Compound	Symmetry	System	Method	Remark	Result
PdAuIn	I4mm	-1.5% uniaxial strain parallel to [001]	r2SCAN-L	-	mean density of states in a window of roughly ±0.2 eV centred on E<sub>F</sub> 0.367 states/eV per atom; ⟨v<sub>F</sub>⟩ 10.29 10⁵ m/s; strain energy 1.147 meV/atom; stress along the uniaxial loading direction (positive for tension) -0.859 GPa
CaLa<sub>3</sub>Se<sub>4</sub>	Cmmm	-	HSE06	-	mean density of states in a window of roughly ±0.2 eV centred on E<sub>F</sub> 0.387 states/eV per atom
NiPdSi2	Pmc21	-	PBEsol	doubtful: the average over energy may be far from the value at the Fermi level itself, and can even change the other way	mean density of states in a window of roughly ±0.2 eV centred on E<sub>F</sub> 0.243 states/eV per atom
Ir<sub>3</sub>Si<sub>2</sub>	P-3m1	-	LDA (VWN)	-	mean density of states in a window of roughly ±0.2 eV centred on E<sub>F</sub> 0.208 states/eV per atom